Simulation summary

At the r²SCANh level, chalcopyrite BeSiN2 (+2% biaxial strain in the (110) plane, other dimensions held) shows a calculated smallest direct gap of 4.932 eV.
At the PBEsol level, rhombohedral Al4PAs2Sb (space group R3m) (+1% uniaxial strain along [0001]) shows an energy relative to the unstrained cell of 0.863 meV/atom and a uniaxial stress, positive in tension of 1.198 GPa.
At the rVV10 level, CdI2-type SnSe2 (at 2 GPa) shows a lowest optical phonon at the zone centre (negative if imaginary) of 128.9 cm⁻¹.
At the r²SCAN level, monoclinic Zn2SnSiN4 (space group Pm) (remark: doubtful: the gap is so narrow that the bands may be inverted) shows a hole mass (harmonic mean over directions) of 1.045 m_e.